{"formula": "Sr2IrCuO6", "sg": "I4/m", "case": "(100) surface, 5.3 Å film", "xc": "r²SCAN", "remark": "not the ground state", "ionization energy [eV]": 4.93}
{"formula": "Sn4GeTe5", "sg": "I4", "case": "(100) surface, 19.7 Å film", "xc": "HSE06", "ionization energy [eV]": 4.58}
{"formula": "Ca2SnSe4 (010)", "sg": "Pbam, orthorhombic", "case": "5.8 Å film", "xc": "TASK", "ionization energy [eV]": 5.29}
{"formula": "SnGeSeTe (010)", "sg": "R3m, rhombohedral", "case": "8.3 Å film", "xc": "r²SCAN", "ionization energy [eV]": 4.78}